Simulation summary

Crystal; Space group; System; Theory; Remark; Result; expt.
tetragonal KNaFeF4; I4mm, No. 107; at 9 GPa; vdW-DF2; -; maximum site-projected spin moment 3.475 μB; -
tetragonal SnSi2; I-4m2, No. 119; -1.5% biaxial strain in the (001) plane; HSE06@PBE; doubtful: the step to a band edge, which was taken from another method's bands, may not hold here; computed E_g 0.79 eV; -
trigonal MnHgS2; P3m1, No. 156; on the lattice of CdHgS2; r2SCAN; -; magnetic moment 1.25 μ_B/atom; -
rhombohedral YGaO3; R3c, No. 161; -; PBE; -; formation energy per atom -2.64 eV/atom; -
cubic Co; Fm-3m, No. 225; spins alternating (001) planes; PBE; -; magnetic moment 0.00 μ_B/atom; Co (fcc, Fm-3m): saturation moment per atom = 1.7 μB (bulk phase value)
VNbO4; Cmmm; -1.5% uniaxial strain along [100]; PBE; -; "density of electronic states g(E) within roughly 0.2 eV on either side of the Fermi level 0.611 states/eV per atom; spin polarisation near the Fermi level 84.69 %; maximum site-projected spin moment 1.237 μB"; -
MnRh; Pm-3m; +1% biaxial strain in the (001) plane; PBEsol; -; "density of electronic states g(E) within roughly 0.2 eV on either side of the Fermi level 0.797 states/eV per atom; spin polarisation near the Fermi level 76.74 %; maximum site-projected spin moment 3.397 μB; E_strained − E_unstrained 2.096 meV atom⁻¹; mean biaxial stress (tension positive) 2.487 GPa"; unstrained MnRh (tetragonal CuAu (L1_0) type, P4/mmm): ordered moment = 2.3 μB (for Mn, 77 K, neutron diffraction)
InScO3; P63/mmc; on the lattice of InGaO3; PBE; -; computed E_g 3.05 eV; -
W2MoO9; Cmmm; +1.2% biaxial strain in the (001) plane; PBE; -; "distance from oxygen to the furthest atom in its first coordination sphere 1.939 Å; lattice strain perpendicular to the (001) planes -0.140 %"; -
Ga3AlO6; R3; -; PBE; -; cell volume per atom 9.7 Å^3/atom; -
hexagonal Cu2PN2Br; P-6m2, No. 187; on the lattice of Cu2VN2Br; LDA; -; density of electronic states g(E) within roughly 0.2 eV on either side of the Fermi level 0.269 states/eV per atom; -
IrPt2NiSi2; R-3m; -; PBE; doubtful: it includes the strain energy of another functional's geometry; formation energy per atom -0.11 eV/atom; -
GaB2N2P; P3m1; -; r2SCAN; -; cell volume per atom 9.8 Å^3/atom; -
WMo2ReSe8; Pmm2; -1% biaxial strain in the (010) plane; optB86b-vdW; -; density of electronic states g(E) within roughly 0.4 eV on either side of the Fermi level 0.218 states/eV per atom; -
In2Ga3P5; C2; -; PBE+D3; -; formation energy per atom -0.35 eV/atom; -
TiWN2; P-6m2; +2% biaxial strain in the (0001) plane; PBEsol; -; cell volume per atom 9.9 Å^3/atom; -
Y2Sc5GaN8; P4/mmm; -; PET-MAD-S 1.6 (machine-learned potential); -; wavenumber of the lowest-lying optical phonon at the Brillouin zone centre (negative if imaginary) -157.3 1/cm; -
orthorhombic Cu5AuSn2; Amm2, No. 38; +1% biaxial strain in the (010) plane; PBEsol; -; "lattice parameter a 4.324 Å; cell parameter along the b axis 5.628 Å; cell parameter along the c axis 9.782 Å; density 10.49 g cm⁻³; avg. NN distance r_NN 2.639 Å; minimum distance from Cu to its nearest neighbors 2.576 Å"; -
antifluorite Na2O; -; -; B3LYP; -; computed E_g 3.71 eV; -
PbCdTe2; R-3m; +0.5% biaxial strain in the (0001) plane; PBE; doubtful; density of electronic states g(E) within roughly 0.2 eV on either side of the Fermi level 0.093 states/eV per atom; -
Si3Ge3N8; R3; +3% uniaxial strain along [0001]; PBE+D3(BJ); -; cell volume per atom 10.8 Å^3/atom; -
trigonal MgBe2P2; P-3m1, No. 164; -0.8% uniaxial strain along [11-20]; LDA; -; "E_strained − E_unstrained 0.545 meV atom⁻¹; uniaxial tensile stress (negative in compression) -1.568 GPa"; -
tetragonal BiSmCuO4; I4mm, No. 107; -; r2SCAN; -; magnetic moment 0.69 μ_B/atom; -
monoclinic BiVTe4; P2/m, No. 10; -3.6% biaxial strain in the (001) plane, other dimensions held; PBE; -; computed E_g 0.00 eV; -